Simulation summary

r2SCAN+rVV10 predicts that monoclinic dithallium tritelluride (Tl2Te3) (space group C2/c, monoclinic) (gap: own, wavelength: 589, thickness: 500) has a birefringence Δn at 589 nm of 1.082.
DFT (r2SCAN) predicts that orthorhombic Be2VO3F3 (space group I212121, orthorhombic) has a calculated E_g^dir of 2.91 eV.
hybrid DFT (HSE06) gives rhombohedral ZnInPS (space group R3m, rhombohedral) a calculated bandgap of 1.68 eV.
r2SCAN+rVV10 gives LaCuZnAs2 (space group P3m1) a crystallographic density D_x of 6.64 g/cm^3, an E_hull (compound itself excluded from the hull) of 7 meV per atom and a cohesion energy of 4.08 eV/atom.
DFT (r2SCAN) gives tetragonal ammonium tetrafluorogallate (NH4GaF4) (space group I-4c2, tetragonal) a crystallographic density D_x of 3.13 g/cm^3, an E_hull (compound itself excluded from the hull) of -34 meV per atom and a cohesion energy of 3.81 eV/atom.
DFT (r2SCAN) gives monoclinic sodium aluminum tetrafluoride (NaAlF4) (space group C2/m, monoclinic) a magnetization M of 0.00 μB per atom.
DFT (r2SCAN) gives trigonal NiAgSn2 (space group P-3m1, trigonal) a magnetization M of 0.00 μB per atom.
r2SCAN+U gives trigonal Li2NiF6 (space group P312, trigonal) an enthalpy of formation of -2.34 eV/atom.